First-principles data

baddeleyite-type HfO2, N substituting for O adjacent to Nb substituting for Hf, charge -1, spin 1/2, on the O site with 4 Hf at a mean 2.20 Å, about C1 symmetry, nucleus: O with 2 Hf at 2.01 to 2.14 Å and 1 Nb at 2.05 Å, 2.05 Å from the atom with the most spin by r2SCAN on HSE06 geometries -> spin-up minus spin-down electron count in the atom's Voronoi cell 0.037 electrons
4H-SiC, Ta substituting for Si, 4H polytype, charge 0, spin 1/2, on the quasi-cubic site of Si, about C1 symmetry, nucleus: Ta with 5 C at 2.02 to 2.92 Å, part of the defect and with the most spin by HSE06 (remark: not fully relaxed) -> spin-up minus spin-down electron count in the atom's Voronoi cell 0.605 electrons, s-orbital spin population in the atom's PAW sphere 0.113 electrons, l = 1 component of the spin population in the atom's PAW sphere -0.001 electrons, d-projected spin magnetization within the atom's PAW sphere 0.558 electrons